Computed values

At the HSE06 level, an H atom in an interstitial position near the boundary between orthorhombic HfO2(100) and amorphous SiO2 (1.0 Å into the amorphous SiO2 from interface 2, bonded to 1 O at charge +1, bonded to 1 Hf + 1 Si at charge -1) (remark: one site in one model; shallow levels aren't counted) shows a stable charge with the Fermi level at the VBM of orthorhombic HfO2 of 1 e and a stable charge with the Fermi level at the CBM of orthorhombic HfO2 of -1 e.